First-principles data

Calculations on ordered Hf1.5Zr1.5N2O3 (No. 8) with HSE06@PBE yield a calculated direct band gap of 4.470 eV.